P6₃/mmc WS₂(0001) covered by R-3m Sr₃P₂O₈(0001)
functional: r²SCAN+rVV10
work of separation: 0.368 J/m²
shortest distance across: 3.30 Å
interface dipole: -0.470 eV

Fd-3m MgRh2O4(110) on Pm-3m BaSnO3(110), fit 2
functional: r²SCAN+rVV10
work of separation: 2.92 J/m²
shortest distance across: 1.92 Å
interface dipole: 0.309 eV